crystal; symmetry; system; functional; stress under hydrostatic tension at 0.8% mean linear strain [GPa]; stress under hydrostatic tension at 2% mean linear strain [GPa]; stress under hydrostatic tension at 4% mean linear strain [GPa]; stress under hydrostatic tension at 6% mean linear strain [GPa]; stress under hydrostatic tension at 8% mean linear strain [GPa]; stress under hydrostatic tension at 10% mean linear strain [GPa]
cubic cadmium telluride (CdTe); F-43m, no. 216; under hydrostatic tension; RPBE; 0.68; 1.56; 2.69; 3.48; 4.00; 4.33